Simulation summary

Ti2InC [P63/mmc] was studied in anisotropic Eliashberg theory in r2SCAN, where its anisotropic Eliashberg T_c (r2SCAN) equals 0.0 K. In the lab, Ti2InC (P63/mmc) shows a superconducting temperature of 3.1 K.
Within anisotropic Eliashberg theory in r2SCAN, TaNb6Al [R-3m] is found to have an anisotropic Eliashberg T_c (r2SCAN) of 10.0 K.
Ti2NbAlC2 [P63/mmc] was studied in anisotropic Eliashberg theory in r2SCAN, where its anisotropic Eliashberg T_c (r2SCAN) equals 0.0 K.
Within anisotropic Eliashberg theory in r2SCAN, Ti4VMo3C8 [R-3m] is found to have an anisotropic Eliashberg T_c (r2SCAN) of 11.4 K.
Within anisotropic Eliashberg theory in r2SCAN, HoMgRuH6 [F-43m] is found to have an anisotropic Eliashberg T_c (r2SCAN) of 29.5 K.
Zr3O4 [P-4m2] was studied in anisotropic Eliashberg theory in r2SCAN, where its anisotropic Eliashberg T_c (r2SCAN) equals 2.2 K.
Within anisotropic Eliashberg theory in r2SCAN, SrCu2Si [R-3m] is found to have an anisotropic Eliashberg T_c (r2SCAN) of 0.0 K.
Within anisotropic Eliashberg theory in r2SCAN, Ir5Si3 [R-3m] is found to have an anisotropic Eliashberg T_c (r2SCAN) of 0.0 K.